Simulation summary

formula; space group; method; result
Be2Ru2Sc; P4/mbm, No. 127; r²SCAN; "E_hull 2 meV per atom; cohesion energy 5.32 eV per atom; ρ 7.16 g/cm³"
Ti2ZrN3; Immm, No. 71; r²SCAN; enthalpy of formation -1.9 eV per atom
manganese borohydride; I41/acd, No. 142; r²SCAN; bulk modulus B0 31 GPa
Li2InSbS4; P2/m; HSE06; "calculated min. direct gap 2.13 eV; calculated band gap including spin-orbit coupling 1.26 eV; calculated lowest direct bandgap including spin-orbit interaction 2.10 eV"
SnBeTl2S4; I-4, No. 82; r2SCAN+rVV10; "me* (∥ ab) 1.3 m_0; effective electron mass in the c direction 1.1 m_0"
Cu4BaP2; R-3m, No. 166; r²SCAN; "shear modulus G 26.5 GPa; tensile modulus 72.6 GPa; transverse contraction ratio 0.37; ρ 6.48 g/cm³; bulk modulus −V(∂P/∂V) 93.7 GPa; elastic anisotropy (universal index) 11"
Al2Ba3Si4; C2/m, No. 12; r²SCAN; bulk modulus B0 50 GPa
RuW3; Pm-3n, No. 223; r²SCAN; "small-sphere absorption in water over the 400–700 nm range 8.7 μm²/μm³; small-sphere absorption in water over the 700–1350 nm range 3.5 μm²/μm³"